Simulation summary

compound, system, functional, remark, average high-frequency dielectric constant ε∞
"tetragonal (P42/nmc) ZrO2 with Y on 6.25% of the cation sites, Ti on 3.12% of the cation sites and compensating vacancies on 1.56% of the O sites", "stress-free, one quasi-random Zr29Y2TiO63 cell", HSE06, not checked against measurements, 4.69
polar orthorhombic (Pca21) HfO₂ with B on 6.25% of the cation sites and compensating vacancies on 1.56% of the O sites, "σ = 0, single SQS configuration, Hf₃₀B₂O₆₃", r2SCAN+rVV10, not checked against measurements, 4.58
"tetragonal (P42/nmc) Hf0.5Zr0.5O2 with Gd on 3.12% of the cation sites, Sc on 3.12% of the cation sites and compensating vacancies on 1.56% of the O sites", "stress-free, one quasi-random Hf15Zr15GdScO63 cell", r2SCAN+rVV10, not checked against measurements, 4.89
monoclinic P21/c ZrO₂ co-doped with Al (6.25%) and W (3.12%) on the cation sublattice, "σ = 0, single SQS configuration, Zr₂₉Al₂WO₆₄", HSE06, not checked against measurements, 4.49
tetragonal P42/nmc phase of Hf₀.₅Zr₀.₅O₂ with Ge on 6.25% of the cation sublattice and charge-uncompensated vacancies on 3.12% of the O sublattice, "σ = 0, single SQS configuration, Hf₁₅Zr₁₅Ge₂O₆₂", PBEsol, "not checked against measurements; the cell is held, and may deform if free", 5.47
gadolinium- and titanium-doped Pca2_1 ZrO₂ with the two dopants on 6.25% and 3.12% of the cation sites respectively and 1.56% of the O sites vacant for charge compensation, "σ = 0, single SQS configuration, Zr₂₉Gd₂TiO₆₃", LDA, not checked against measurements, 5.47
polar orthorhombic (Pca21) HfO₂ with Sc on 12.5% of the cation sites and compensating vacancies on 3.12% of the O sites, "σ = 0, single SQS configuration, Hf₂₈Sc₄O₆₂", LDA, not checked against measurements, 5.09
"lutetium and tantalum co-doped tetragonal-phase HfO₂ (P42/nmc), at 6.25% and 6.25% of cation sites, respectively", "σ = 0, single SQS configuration, Hf₂₈Lu₂Ta₂O₆₄", HSE06, "not checked against measurements; the tetragonal cell is distorted, and is tetragonal only on average", 4.42
polar orthorhombic (Pca21) Hf₀.₅Zr₀.₅O₂ with La on 12.5% of the cation sites and compensating vacancies on 3.12% of the O sites, "σ = 0, single SQS configuration, Hf₁₄Zr₁₄La₄O₆₂", r2SCAN+rVV10, not checked against measurements, 4.80
tetragonal (P42/nmc) HfO₂ doped with W on 12.5% of the cation sites and charge-compensating vacancies on 6.25% of the cation sites, "σ = 0, single SQS configuration, Hf₂₆W₄O₆₄", HSE06, "not checked against measurements; the tetragonal cell is distorted, and is tetragonal only on average", 4.51
tetragonal (P42/nmc) ZrO2 with Si on 6.25% of the cation sites, "stress-free, one quasi-random Zr30Si2O64 cell", r2SCAN+rVV10, not checked against measurements, 4.98
polar Pca2₁ phase of HfO₂ with 6.25 cat.% Sc and F on 3.12% of anion sites, "σ = 0, single SQS configuration, Hf₃₀Sc₂O₆₂F₂", LDA, not checked against measurements, 5.08
tetragonal (P42/nmc) ZrO2 with N on 3.12% of the anion sites and compensating vacancies on 1.56% of the O sites, "clamped to the polar phase's (001) plane at -2% biaxial strain, in its own lowest orientation, Zr32O61N2 cell", r2SCAN, not checked against measurements, 5.18
"P42/nmc ZrO₂ containing 6.25 cation% Al, 6.25 cation% Y and compensating vacancies on 3.12% of O sites", "σ = 0, single SQS configuration, Zr₂₈Al₂Y₂O₆₂", LDA, not checked against measurements, 5.35
monoclinic P21/c Hf₀.₅Zr₀.₅O₂ co-doped with In (12.5%) and Nb (12.5%) on the cation sublattice, "σ = 0, single SQS configuration, Hf₁₂Zr₁₂In₄Nb₄O₆₄", PBEsol, not checked against measurements, 5.34
"polar orthorhombic (Pca21) ZrO2 with Gd on 6.25% of the cation sites, Ga on 6.25% of the cation sites and compensating vacancies on 3.12% of the O sites", "stress-free, one quasi-random Zr28Gd2Ga2O62 cell", PBEsol, not checked against measurements, 5.33
"Ce-doped polar orthorhombic (Pca2_1) ZrO₂ with Ce on 12.5% of cation sites, the dopants filling adjacent cation planes normal to the polar phase's c axis in turn", "no external stress, supercell composition Zr₂₈Ce₄O₆₄", LDA, not checked against measurements, 5.80
"monoclinic (P21/c) HfO2 with Zr on 25% of the cation sites, with the dopants filling adjacent cation planes in turn, normal to the polar phase's c axis", "stress-free, Hf24Zr8O64 cell", PBEsol, not checked against measurements, 5.04
"lutetium and niobium co-doped tetragonal-phase HfO₂ (P42/nmc), at 3.12% and 3.12% of cation sites, respectively", "σ = 0, single SQS configuration, Hf₃₀LuNbO₆₄", PBEsol, not checked against measurements, 5.21
"monoclinic (P21/c) ZrO2 with Al on 6.25% of the cation sites and compensating vacancies on 1.56% of the O sites, with the dopants filling adjacent cation planes in turn, normal to the polar phase's b axis", "stress-free, Zr30Al2O63 cell", r2SCAN+rVV10, not checked against measurements, 4.74
polar Pca2₁ phase of HfO₂ with 6.25 cat.% Gd and F on 3.12% of anion sites, "σ = 0, single SQS configuration, Hf₃₀Gd₂O₆₂F₂", LDA, not checked against measurements, 5.05
"P21/c ZrO₂ co-doped with 3.12% Al and 3.12% Sc on the cation sublattice, charge-compensated by vacancies on 1.56% of O sites", "σ = 0, single SQS configuration, Zr₃₀AlScO₆₃", LDA, not checked against measurements, 5.22
monoclinic P21/c HfO₂ co-doped with Ba (3.12%) and Nb (6.25%) on the cation sublattice, "σ = 0, single SQS configuration, Hf₂₉Nb₂BaO₆₄", PBEsol, not checked against measurements, 5.11
tetragonal (P42/nmc) ZrO2 with Gd on 12.5% of the cation sites and Ta on 12.5% of the cation sites, "stress-free, one quasi-random Zr24Gd4Ta4O64 cell", HSE06, not checked against measurements, 4.68